[r²SCAN] amorphous indium tin oxide (In:Sn = 9:1 in atomic ratio) with interstitial hydrogen, 18 sampled sites that can trap electrons, Fermi level at the conduction band minimum (remark: a learned potential made the glass; not checked against measurements): sites stable in the +1 charge state, as a share of all sites = 100 %
[GGA-PBEsol] copper [Fm-3m], ordered alloy formed by replacing 1 out of every 16 Cu atoms with Bi, neutral Cu15Bi cell of symmetry Im-3m: mean a-axis lattice parameter in terms of the host cell = 3.663 angstrom